DFT results

Within HSE, a (111)-oriented surface of double perovskite La2MgPtO6 (top layer O, then 3 O, from the bulk band edges) is found to have an E_vac − E_CBM of 2.5 eV. Within r²SCAN, a (010)-oriented surface of SrTa2O6 in C2/m, no. 12 (top layer SrTa2O6, then SrTa2O6) is found to have an energy of occupied surface states above the valence band maximum of 0.48 eV and a mean tensile surface stress (τ11 + τ22)/2 of 1.3 N/m.